First-principles data

2×1-reconstructed Si(001) with a single atomic layer of Ge at the surface, otherwise H-saturated, reaction Cl* + H* → HCl(g) (recombinative desorption) at the two atoms of one dimer (Ge-Cl and Ge-H), 2.36 nm² cell / RPBE//r²SCAN+rVV10 (remark: r2SCAN+rVV10 missed its lab check on barriers; no saddle was found) / activation energy Ea: 1.54 eV
amorphous Si2N2O with 1.7 NH2, 3.4 OH and 3.4 NH per nm², reaction Ru(tmm)(CO)3 → RuC7H6O3* (in which the surface's Si-N bond parts; Ru(tmm)(CO)3 = tricarbonyl(trimethylenemethane)ruthenium), 1.18 nm² cell / rev-vdW-DF2//r²SCAN+rVV10 (remark: r2SCAN+rVV10 missed its lab check on barriers; its edge-sharing tetrahedra may be unusually reactive; one patch of a glass that a learned potential made; the slab has a lower form) / Ea from the adsorbed state: 2.08 eV / ETS relative to the separated reactants: 1.44 eV
otherwise clean Si(001)-2×1, strained by −1.5% in its plane, reaction H* + H* → H2(g) (recombinative desorption) at the two atoms of one dimer (Si-H and Si-H), 2.29 nm² cell / r²SCAN+rVV10 (remark: this method missed its lab check on barriers) / activation energy Ea: 2.46 eV / reverse barrier from the adsorbed products: 0.47 eV
pristine GaP(110), reaction PH3(g) → PH2* + H* (dissociative adsorption; PH2 goes to the Ga atom and H to the P atom) at two bonded surface atoms (bare Ga and bare P), 1.25 nm² cell / RPBE//r²SCAN+rVV10 (remark: r2SCAN+rVV10 missed its lab check on barriers) / Ea (from the adsorbed state): 1.21 eV / TS energy relative to isolated reactants: 0.97 eV / Ea (reverse): 1.23 eV